Computed values

[r2SCAN+rVV10] AlSi₆C₆NH (P3̄m1, No. 164), orbitals: Al C H N Si: N s-orbital character of the VBM in the freestanding monolayer = 0.00 %, N p contribution to the monolayer valence band maximum = 0.00 %, Si s-orbital character of the VBM in the freestanding monolayer = 3 %, Si p contribution to the monolayer valence band maximum = 32 %, Al s-projected share of the lowest unoccupied states of the isolated monolayer = 2 %, proportion of aluminum p states at the bottom of the conduction band of a free-standing single layer = 1 %